Crystal; Symmetry; Case; Theory; Remark; Result
HfSn3S6Se2; -; sheet; WC; doubtful: it includes the strain energy of another functional's geometry; ΔHf -0.64 eV atom⁻¹
ordered CdS0.25Se0.25Te0.5; R3m; (11-20) surface plane, slab thickness = 8.8 Å; PET-OMat-S (machine-learned potential); -; surface energy γ 0.18 J/m^2
Zn2MgS3; P3m1; (11-20) surface plane, slab thickness = 7.7 Å; PBEsol; -; EA 3.47 eV
GaIn5Se5S; P3m1; neutral Se self-interstitial (Se(i)), cell size N_atoms = 36; LDA; -; "calculated largest spacing between adjacent energy levels near the Fermi level 0.221 eV; calculated E_gap (HOMO-LUMO) 0.221 eV"